Relaxed structures from a DFT study of Sn on Ga's site near the interface of amorphous SiO2 on amorphous InGaZnO4 (model 2)

They can include metastable forms and reference structures, such as a clean host or a free molecule. Learned potentials proposed many of the starting structures, and made any amorphous part.

A periodic cell (Ga39In40O300Si70SnZn40, charge +1), relaxed in HSE06:
490
Lattice="11 11 0 -11 11 0 0 0 26.7144" pbc="T T T"
In 0.007 19.998 0.006
In -2.655 5.692 0.092
O -7.457 9.025 0.118
In -0.003 9.021 0.095
O 3.531 9.055 0.105
O -4.021 12.415 0.094
O 6.963 12.396 0.146
In -2.588 16.771 0.077
Zn -1.97 12.141 0.224
Zn 9.024 12.117 0.205
O -3.719 14.9 0.445
Zn -0.304 3.485 0.627
O -3.771 3.886 0.557
O 6.671 6.861 0.624
Zn -0.273 14.514 0.583
O -4.282 6.879 0.775
O 6.781 9.43 0.848
O -4.186 9.448 0.925
Zn -5.111 11.127 0.906
Zn 5.857 11.086 0.9
O -1.25 10.536 0.999
O 9.758 10.506 0.96
Ga -8.444 10.498 1.068
Ga 2.557 10.503 1.123
Zn 2.664 7.556 1.205
Zn 2.679 18.527 1.192
O -1.279 18.769 1.173
O -1.211 7.835 1.375
Zn 2.322 2.553 1.672
O 3.926 6.233 1.689
O 3.966 17.219 1.728
O -1.496 2.352 1.772
O 1.505 9.137 1.84
O -6.759 11.015 1.769
O 4.242 11.006 1.82
O -1.45 13.408 1.8
Zn 2.36 13.528 1.755
O 1.462 20.15 1.768
O 0.971 4.048 2.036
O 1.013 15.028 2.013
O -1.941 5.308 2.09
O -9.372 11.831 2.114
O -1.99 16.306 2.086
In 8.504 9.191 2.173
O 1.656 11.82 2.194
In -2.501 9.2 2.278
Zn -0.383 17.541 2.332
Zn -0.443 0.691 2.429
Zn -0.272 6.529 2.383
Zn -0.416 11.696 2.434
In 5.714 6.645 2.482
In -3.13 14.441 2.504
In -3.093 3.401 2.609
In -5.28 6.63 2.626
O -7.491 14.31 2.912
O 1.448 17.8 2.883
O 1.508 6.803 2.998
O 3.485 14.305 3.058
In 2.861 5.224 3.2
In 2.798 16.232 3.168
O 7.4 7.676 3.271
O -4.379 12.976 3.332
Ga -6.421 10.233 3.438
O 6.624 13.005 3.44
O -4.356 15.957 3.437
O -3.538 7.608 3.486
Ga 4.585 10.265 3.495
O 8.959 10.734 3.531
O -2.05 10.77 3.541
Ga 1.691 19.55 3.575
O -4.236 5.045 3.666
Ga 1.71 8.552 3.673
O -7.406 8.703 3.651
In -0.043 14.554 3.715
In 0.089 3.559 3.833
Ga -2.499 5.955 3.829
O 3.6 8.74 3.789
O -4.633 10.167 3.779
O 6.369 10.187 3.831
Zn -6.2 13.34 3.929
Ga -2.69 17.019 3.927
Zn 4.816 13.37 4.073
O 0.186 1.587 4.248
Zn -9.072 11.757 4.172
O 0.125 12.607 4.228
O -1.041 17.792 4.249
Zn 1.915 11.829 4.32
O -1.83 4.013 4.4
O 4.462 6.212 4.417
Ga -3.61 11.64 4.36
Ga 7.413 11.633 4.423
O -1.899 15.076 4.422
O -0.924 6.671 4.452
O -7.146 11.582 4.474
O 4.428 17.197 4.458
O 0.953 9.96 4.639
O 3.88 11.59 4.573
O 0.984 20.97 4.579
O 1.441 15.658 5.05
O 1.554 4.584 5.099
Zn 6.96 8.614 5.072
Zn -4.133 8.664 5.135
Zn 10.119 11.027 5.151
Zn -0.91 11.065 5.156
Ga -5.236 16.012 5.157
Ga 5.75 16.096 5.342
O 1.855 18.71 5.431
Ga -7.26 7.663 5.46
Ga 3.815 7.652 5.497
O -6.448 14.582 5.501
O -3.87 17.483 5.527
O 1.882 7.731 5.604
O -2.407 12.296 5.638
O 4.555 14.639 5.644
O 8.668 12.291 5.659
In 0.173 17.365 5.822
O 5.156 8.912 6.045
O -5.983 8.972 5.973
Ga 2.797 3.565 6.134
In 0.297 6.303 6.106
O -2.683 9.524 6.109
Ga 2.721 14.641 6.069
O -4.417 6.674 6.202
O 8.3 9.562 6.194
O 2.248 12.863 6.211
O -4.867 11.913 6.296
O 6.209 11.94 6.307
In -1.964 3.2 6.414
O -3.923 4.186 6.414
O -8.599 12.755 6.356
In -2.013 14.199 6.37
O -4.032 15.149 6.407
Ga 1.142 20.393 6.401
Ga 1.133 9.469 6.469
In -6.743 11.059 6.511
In 4.416 10.969 6.551
O 0.012 10.962 6.929
O 0.019 21.864 6.95
O -0.14 19.143 6.973
O -1.431 5.267 7.131
O 4.179 6.64 7.083
O -1.43 16.382 7.069
Ga -3.301 16.736 7.167
O 3.835 17.761 7.156
Ga -3.255 5.761 7.337
O -8.308 9.836 7.293
O 2.738 9.882 7.26
Zn -3.175 11.326 7.259
Zn 7.893 11.342 7.31
Zn -4.859 13.613 7.304
Zn 6.156 13.674 7.29
Ga 0.887 1.409 7.417
O -0.119 2.947 7.426
O -0.09 8.305 7.438
Ga 0.847 12.523 7.395
O -0.209 14.025 7.425
Zn -5.493 7.731 7.534
Ga -1.913 8.799 7.563
Zn 5.598 7.859 7.688
Sn -1.9 19.612 7.744
O 2.694 15.132 7.836
O 2.894 4.101 7.884
O -3.481 18.429 8.029
O 1.116 6.057 8.147
O -2.935 13.251 8.124
O 8.032 13.233 8.163
Ga 3.036 5.945 8.342
O -2.757 7.375 8.348
Ga 2.913 16.881 8.441
Zn -0.082 15.61 8.505
Zn -0.032 4.497 8.621
O -6.611 11.612 8.618
O 4.365 11.691 8.595
O -2.589 10.095 8.771
Zn 3.298 13.55 8.838
O 8.37 10.061 8.925
Zn -7.697 13.458 8.869
O 1.113 17.063 8.877
O -5.57 14.02 9.04
O 5.365 14.154 8.986
O -3.784 16.161 9
O -3.823 5.269 9.088
O -5.563 8.762 9.088
O -9.378 12.361 9.118
O 1.627 12.482 9.071
Ga 0.689 7.779 9.209
O 5.27 8.883 9.229
In -7.44 9.727 9.206
In 3.391 9.823 9.23
O -1.19 18.411 9.336
O 2.578 7.725 9.533
Ga -2.441 2.697 9.842
O 4.226 5.789 9.81
Ga -2.275 6.173 9.823
Ga -2.37 13.714 9.784
Ga -2.443 17.112 9.836
Ga -5.345 15.619 9.898
Ga 5.624 15.72 9.928
O 4.11 16.811 9.876
O 2.499 18.998 9.944
O 0.558 9.578 9.999
Zn -1.107 10.585 9.953
Ga 0.611 18.498 10.021
O -1.088 1.498 10.197
O -1.53 4.372 10.158
O -0.657 7.071 10.219
O -1.025 12.526 10.209
O -1.509 15.451 10.165
In -3.889 8.968 10.252
Zn 9.68 10.602 10.295
In -5.74 12.334 10.447
In 5.26 12.446 10.385
Ga 0.644 1.993 10.51
In 6.83 9.005 10.518
Ga 0.72 13 10.554
O 1.021 3.794 10.835
O -7.304 13.667 10.838
O 3.677 13.72 10.83
O 0.119 20.286 10.78
O 1.076 14.76 11.005
Ga 3.717 7.102 11.121
O 3.355 10.639 11.105
O -7.448 10.653 11.118
O -3.6 13.181 11.09
O 7.292 13.187 11.135
O -3.097 7.148 11.18
O -3.037 18.17 11.223
Ga 3.695 18.171 11.232
O -4.811 10.646 11.315
O 5.922 10.755 11.395
O -2.195 9.753 11.499
Ga 2.708 3.907 11.655
O 8.448 9.837 11.719
Ga 2.788 14.995 11.703
O -4.989 15.781 11.701
In 1.49 10.095 11.785
Zn -0.374 15.744 11.842
O 5.891 15.811 11.759
O 0.075 17.702 11.823
O -5.648 7.865 11.863
O 5.351 7.918 11.93
In -9.321 10.172 11.903
Zn -0.435 4.631 11.957
O 0.854 1.099 12.079
O 3.015 5.672 12.224
In -1.328 7.936 12.243
O 0.888 12.106 12.152
O 2.729 8.259 12.271
O 2.93 16.791 12.305
In -1.359 19.247 12.341
In -3.213 11.464 12.358
O -8.142 8.437 12.554
In 7.379 11.483 12.644
In -6.383 9.679 12.693
Zn -4.083 14.388 12.659
Zn 6.915 14.462 12.673
O -0.203 6.304 12.818
In -4.288 6.441 12.787
In 4.317 9.728 12.789
In -4.269 17.417 12.795
Zn 1.491 7.021 13.157
Zn 1.478 18.22 13.229
O 0.314 9.058 13.319
O 2.582 3.401 13.418
O -4.765 12.797 13.447
O -2.871 4.734 13.537
O 2.682 14.497 13.477
O 6.071 13.016 13.583
O -0.583 14.721 13.582
O -2.948 15.742 13.563
O -0.625 3.428 13.657
O 0.273 19.869 13.654
O -2.827 7.591 13.83
O 2.461 10.446 13.831
O -1.936 11.78 13.845
In 0.977 13.236 13.835
In 1.009 2.014 13.906
O -8.845 10.738 13.925
O 8.881 11.756 13.914
O -2.666 18.469 13.876
O 5.589 10.63 14.181
In 3.44 5.04 14.265
O -5.413 10.475 14.265
In 3.456 16.186 14.323
O 5.266 6.155 14.374
O -5.71 6.257 14.442
Si 1.149 9.84 14.517
Si -1.803 4.073 14.6
Si -1.81 15.177 14.586
Si 1.025 20.905 14.693
Si -5.343 12.008 14.751
Si 5.5 12.127 14.818
O 0.201 11.054 15.033
O 2.168 6.475 15.071
Si -1.435 11.003 15.139
O 2.123 17.622 15.093
O -0.014 0.053 15.175
Si 9.362 11.015 15.228
O -6.785 12.588 15.218
O 4.008 12.577 15.246
O -2.049 9.533 15.279
O 8.817 9.519 15.313
Si -2.801 8.125 15.357
O -2.551 14.033 15.439
Si -2.834 19.078 15.375
O -2.703 3.026 15.455
O 4.021 8.195 15.573
O 1.677 2.442 15.738
Si 5.278 7.181 15.658
O 6.577 8.092 15.665
O -6.935 8.246 15.701
O 1.539 13.602 15.711
O -1.175 16.16 15.725
O -1.153 5.003 15.777
Si -5.67 7.246 15.762
O -4.35 8.128 15.845
O 1.435 8.877 15.77
Si 2.524 7.732 16.047
O -4.346 12.213 16.021
O 1.544 20.064 15.958
O 6.44 12.319 16.131
Si -7.803 13.406 16.148
Si 3.055 13.501 16.148
Si 2.551 18.829 16.13
O 3.873 3.991 16.168
O 3.82 15.043 16.198
O -2.033 7.28 16.476
O -1.785 11.774 16.503
Si -2.952 12.876 16.492
O 8.967 11.745 16.595
Si 7.882 12.928 16.556
O -2.176 18.308 16.61
O 5.116 6.204 16.93
O -5.895 6.221 16.992
Si -1.61 5.853 17.081
Si -1.617 16.887 17.114
Si 4.667 4.738 17.429
Si 4.612 15.77 17.481
O 2.585 7.48 17.622
O -7.783 12.938 17.677
O 3.059 13 17.661
O 2.575 18.452 17.682
O -5.062 14.879 17.834
O -2.847 5.162 17.865
O 5.868 14.911 17.922
O -2.765 16.075 17.898
O -2.984 13.442 17.997
O 7.956 13.523 18.047
O -0.469 6.125 18.188
O -0.439 17.173 18.173
O 0.788 0.792 18.402
O 0.695 11.788 18.423
Si -3.634 3.928 18.543
Si -3.591 14.835 18.512
O 3.676 4.845 18.666
O 3.596 15.865 18.701
Si -8.935 12.763 18.792
Si 1.952 12.782 18.804
Si 2.581 7.91 19.183
Si 2.572 18.903 19.237
O -1.103 20.79 19.218
O 1.458 3.18 19.27
O -1.153 9.756 19.276
O 1.34 14.191 19.294
O 2.984 9.453 19.418
O -8.007 9.441 19.452
Si 10.881 11.063 19.545
Si -0.169 11.032 19.581
Si -0.134 6.529 19.726
O 1.129 7.525 19.739
Si -0.157 17.557 19.732
O 1.115 18.536 19.797
O 2.862 12.078 19.942
O 3.644 7.053 20.023
O -8.068 12.06 19.968
O -3.625 3.983 20.147
O -3.634 14.87 20.114
O 3.617 18.044 20.098
Si 3.824 5.467 20.163
Si 3.756 16.451 20.212
O -1.057 1.15 20.315
O -1.088 12.111 20.383
O -1.333 18.448 20.408
O 0.17 5.139 20.515
O -1.289 7.407 20.462
Si -8.427 10.591 20.523
Si 2.554 10.595 20.494
O 0.094 16.16 20.527
Si -1.702 8.964 20.626
O -10.024 10.521 20.619
O 0.96 10.481 20.615
Si -1.711 20.017 20.555
Si 1.303 3.985 20.666
Si 1.213 14.993 20.693
O -5.711 16.281 20.733
O 5.208 16.225 20.791
O 7.697 9.091 20.894
O 2.694 4.735 21.042
O -3.288 9.01 20.993
O 2.609 15.727 21.072
Si -4.499 15.444 21.361
Si 6.482 15.482 21.405
Si 9.397 11.609 21.75
O 1.017 2.866 21.791
O 9.819 9.999 21.785
Si -1.608 11.56 21.822
O 7.776 11.565 21.84
O 0.941 13.862 21.81
O -1.169 9.954 21.852
O 3.212 10.479 21.931
O -3.226 11.5 21.921
O -7.797 10.438 21.97
Si -3.745 9.974 22.246
Si 7.252 10.038 22.166
O -5.153 14.233 22.198
O -3.628 16.433 22.25
O -3.698 5.526 22.284
O -5.335 9.842 22.318
O 5.664 9.888 22.279
O 5.916 14.244 22.266
O -0.959 1.523 22.906
Si -6.586 10.582 23.002
Si 4.411 10.609 22.98
O -0.97 12.485 22.973
Si 0.46 2.263 23.171
Si 0.443 13.247 23.208
O -6.133 12.087 23.34
O -2.197 18.414 23.311
O -1.431 4.954 23.427
O -2.161 7.381 23.416
O 4.883 12.101 23.354
O -1.338 16.015 23.383
Si -2.764 5.878 23.549
Si -2.71 16.882 23.498
O 7.868 9.757 23.644
Si -5.702 13.613 23.564
Si 5.326 13.619 23.613
O -3.15 9.697 23.737
O -9.624 12.217 24.015
O 1.378 12.205 24.044
O -7.049 14.35 24.14
O 0.444 3.469 24.227
O 3.972 14.348 24.182
O 0.994 16.972 24.241
O 0.895 5.991 24.29
O 3.879 9.918 24.327
O 0.453 14.459 24.255
Si -2.13 19.674 24.325
Si -2.116 8.646 24.422
O -7.071 9.895 24.367
Si -0.26 4.874 24.51
Si -0.198 15.9 24.492
O -4.539 13.793 24.686
O 3.168 7.366 24.763
O 6.465 13.79 24.763
O 3.274 18.323 24.765
O -0.69 20.154 24.797
O -3.489 5.629 24.939
O -0.688 9.166 24.879
O -3.397 16.638 24.904
Si 3.977 8.661 25.325
Si 2.102 17.362 25.348
Si 2.036 6.372 25.37
O 5.554 8.311 25.382
Si -6.963 8.634 25.355
O -5.383 8.301 25.469
Si 1.217 1.268 25.64
Si 3.475 3.527 25.671
O 8.135 8.21 25.716
Si 1.215 12.262 25.67
Si 3.475 14.509 25.709
O -2.813 8.15 25.832
O 2.773 4.967 25.864
O 2.792 15.956 25.901
O -0.738 15.934 26.037
O -0.804 4.882 26.058
O -0.199 1.816 26.198
O -9.439 10.81 26.232
O -0.204 12.82 26.209
O -8.613 13.377 26.224
O 1.542 10.813 26.294
O 2.385 13.363 26.254
Si -4.619 13.879 26.304
Si 6.36 13.857 26.381
Si 6.718 8.221 26.465
O 1.345 18.156 26.528
O 1.299 7.135 26.589
Si -4.241 8.216 26.573
O -6.219 14.175 26.608
O 4.759 14.145 26.672
